{"compound": "Au5Al2", "space_group": "#15", "method": "r2SCAN", "states at Fermi level with spin-orbit coupling [per eV per atom]": 0.26}
{"compound": "Pd2PtSn4", "space_group": "#166", "method": "r2SCAN", "states at Fermi level with spin-orbit coupling [per eV per atom]": 0.33}
{"compound": "La3HfBi5", "space_group": "#193", "method": "r²SCAN+rVV10", "states at Fermi level with spin-orbit coupling [per eV per atom]": 0.39}
{"compound": "Ba2Au4Ga3Sb", "space_group": "#115", "method": "r2SCAN", "states at Fermi level with spin-orbit coupling [per eV per atom]": 0.55}